{"compound": "a 4-atom Re cluster on a free monolayer of MoS2, with one top S in 16 missing", "system": "lowest heaped or upright form", "method": "r2SCAN+rVV10", "closest Re···Re contact within the cluster [Å]": 2.28, "d_min to surface S [Å]": 2.35, "cluster net charge from Bader analysis [e]": 0.95, "Hirshfeld-partitioned net spin moment on the supported cluster [μ_B]": 0.0, "cluster/support interaction energy with the isolated cluster kept at its adsorbed geometry (positive for attraction) [eV]": 9.10}